At the r²SCAN+rVV10 level, In(101) on SrZnO2(001) (remark: this method failed a lab check: work of separation) shows a work of separation of 1.11 J/m². According to a dielectric-dependent hybrid with spin–orbit coupling, SrTiO3/La0.5Y0.5Al0.25In0.75O3 on SrTiO3(001) (remark: this method failed a lab check: barrier for electrons) has a CBO (La0.5Y0.5Al0.25In0.75O3 relative to SrTiO3) of 1.947 eV.